DFT results

gallium monochloride (GaCl) (C2/m, #12)
functional: HSE06+D3
total magnetic moment per atom: 0.00 μB/atom

Ni₆BC (P2₁/m, #11)
functional: r2SCAN
ρ: 8.55 g cm⁻³
energy above the convex hull of competing phases: 55 meV atom⁻¹
cohesive energy of the solid: 5.28 eV/atom
density of states at the Fermi level: 0.58 per eV per atom

cesium hydroxide (CsOH) (Pnma, #62)
functional: HSE06
calculated bandgap energy: 4.89 eV

720 °C-grown Ge with 10^20.11/cm³ Ga doping
functional: r2SCAN
remark: an upper limit
log₁₀(compensating charge density/cm⁻³): 12

RbVO₈I₂ (P-1, #2)
functional: DD-r2SCANH with spin-orbit coupling
excess of the smallest direct bandgap over the fundamental bandgap at the DD-r2SCANH level: 0.04 eV

Ga₄In₂Ir₅ (I4/mmm, #139)
functional: r2SCAN
formation energy from the elements: -0.34 eV/atom

TiRhAs (Pnma), (210) surface
functional: learned potential, on a structure that it relaxed and DFT didn't
adsorption energy of atomic hydrogen with the structure optimized and evaluated by a machine-learning potential: -0.67 eV

GaLiI₂ (P2₁/m, #11)
functional: r2SCAN+rVV10
total magnetic moment per atom: 0.00 μB/atom

Na₂SiTeO₆ (P-1, #2)
functional: DD-RSH-CAM with spin-orbit coupling
calculated bandgap energy: 6.74 eV

CaAuPb (Pmmn)
functional: r2SCAN
formation energy from the elements: -0.67 eV/atom

Nb₂Zr₃Si₃B (P6₃/mcm, #193)
functional: r2SCAN
total magnetic moment per atom: 0.00 μB/atom

Ga₂RbCsO₄ (I-4, #82)
functional: r2SCAN
volume: 17.1 A^3/atom